Ba2ScBiO6 [Fm-3m, cubic] by GGA-PBEsol -> ν (Hill average) 0.240, longitudinal wave velocity of the polycrystalline aggregate 5.911 km s⁻¹, transverse elastic wave velocity in the polycrystal 3.457 km s⁻¹, elastic Debye temperature θD 467.8 K
HfAuAl [F-43m], +1% biaxial strain in the (001) plane by r²SCAN -> elastic strain energy 2.584 meV atom⁻¹, mean in-plane stress σ∥ (positive = tensile) 2.046 GPa
Y3PdAl5 [P-62m, hexagonal] by GGA-PBEsol -> second-order elastic constant C33 151.4 GPa, second-order elastic constant C44 85.26 GPa, ν (Hill average) 0.217, longitudinal wave velocity of the polycrystalline aggregate 6.098 km s⁻¹, transverse elastic wave velocity in the polycrystal 3.667 km s⁻¹, elastic Debye temperature θD 443.7 K
CsLiSnBr4Cl2 [C2], -3% biaxial strain in the (001) plane, other dimensions held by GGA-PBEsol -> min. optical phonon freq. at Γ (imag. as negative) 31.63 cm⁻¹